Simulation summary

HSE predicts that a fluorine atom occupying an oxygen lattice site in nordenskiöldine (CaSn(BO₃)₂) has a (+/−) transition level above the valence band of 4.39 eV and a (+/−) transition level below the conduction band of 1.49 eV.

r2SCAN with HSE06 band edges predicts that a zinc atom occupying a magnesium lattice site in K₂MgH₄ (space group I4/mmm) has a (2+/0) transition level above the valence band of 1.52 eV and a (2+/0) transition level below the conduction band of 2.99 eV.

HSE predicts that a missing cesium atom in CsMgH₃ (space group R3̄m) (site 3a at 0 0 0) (remark: further charges may be stable) has a (0/−) acceptor level above the valence band of 1.03 eV and a (0/−) acceptor level below the conduction band of 2.65 eV.

r2SCAN with HSE06 band edges predicts that interstitial zirconium in NZP-type SrZr₄(PO₄)₆ (remark: further charges may be stable) has a (4+/3+) transition level above the valence band of 2.57 eV, a (4+/3+) transition level below the conduction band of 3.84 eV, a (3+/2+) triple donor level above the valence band of 3.57 eV, a (3+/2+) triple donor level below the conduction band of 2.85 eV, a (2+/+) double donor level above the valence band of 5.11 eV and a (2+/+) double donor level below the conduction band of 1.31 eV.